DFT results

At the DFT-r2SCAN level, Hf$_{0.5}$Zr$_{0.5}$O$_{2}$ in the tetragonal P42/nmc structure with Mg replacing 3.12% of the cations, charge-balanced by vacancies on 1.56% of the O sites (coherent with the (111) plane of the polar phase at +1% biaxial strain, in its own most stable orientation, one SQS supercell (Zr$_{16}$Hf$_{15}$MgO$_{63}$)) (remark: not checked against measurements; the tetragonal cell is distorted, and is tetragonal only on average) shows a smallest pseudocubic lattice constant of 5.081 angstrom, a b$_{pc}$ (a$_{pc}$ ≤ b$_{pc}$ ≤ c$_{pc}$) of 5.098 angstrom and a longest edge of the pseudocubic cell of 5.207 angstrom. According to DFT (LDA), polar orthorhombic (Pca21) ZrO2 with Y on 6.25% of the cation sites and Nb on 6.25% of the cation sites (clamped to the polar phase's (001) plane at -2% biaxial strain, in its own lowest orientation, one quasi-random Zr28Y2Nb2O64 cell) (remark: not checked against measurements) has a smallest pseudocubic lattice constant of 4.923 angstrom, a b$_{pc}$ (a$_{pc}$ ≤ b$_{pc}$ ≤ c$_{pc}$) of 5.112 angstrom and a longest edge of the pseudocubic cell of 5.237 angstrom. According to DFT (LDA), Hf$_{0.5}$Zr$_{0.5}$O$_{2}$ in the tetragonal P42/nmc phase with 6.25% titanium substitution on the cation sublattice (coherent with the (001) plane of the polar phase at -1% biaxial strain, in its own most stable orientation, one SQS supercell (Hf$_{15}$Zr$_{15}$Ti$_{2}$O$_{64}$)) (remark: not checked against measurements) has a smallest pseudocubic lattice constant of 4.926 angstrom, a b$_{pc}$ (a$_{pc}$ ≤ b$_{pc}$ ≤ c$_{pc}$) of 5.029 angstrom and a longest edge of the pseudocubic cell of 5.134 angstrom. At the r²SCAN+rVV10 level, polar orthorhombic (Pca21) ZrO$_{2}$ with Ba on 3.12% of the cation sites and compensating vacancies on 1.56% of the O sites (coherent with the (111) plane of the polar phase at 0% biaxial strain, in its own most stable orientation, one SQS supercell (Zr$_{31}$BaO$_{63}$)) (remark: not checked against measurements) shows a smallest pseudocubic lattice constant of 5.063 angstrom, a b$_{pc}$ (a$_{pc}$ ≤ b$_{pc}$ ≤ c$_{pc}$) of 5.106 angstrom and a longest edge of the pseudocubic cell of 5.291 angstrom.